Simulation summary

According to r²SCAN+rVV10, Ba2AuN [R-3m, No. 166] has a mean electron effective mass of 0.27 m_e. At the r²SCAN+rVV10 level, C14H8Br2S2 [C2/c] shows a mean electron effective mass of 1.20 m_e. At the r2SCAN meta-GGA level, Na2LiIrCl6 [R3] shows a mean electron effective mass of 8.30 m_e. At the r2SCAN meta-GGA level, BaScIrO6 [P312, No. 149] shows a mean electron effective mass of 16.00 m_e. At the r²SCAN+rVV10 level, KVOCl4 [C2] shows a mean electron effective mass of 4.90 m_e. At the r2SCAN meta-GGA level, K3TlY2O6 [C2/m, No. 12] shows a mean electron effective mass of 0.61 m_e. According to r²SCAN+rVV10, Li2PbThSe4 [P2/m, No. 10] has a mean electron effective mass of 0.90 m_e. According to r²SCAN+rVV10, Cs3KSe4 [Immm, No. 71] has a mean electron effective mass of 0.52 m_e.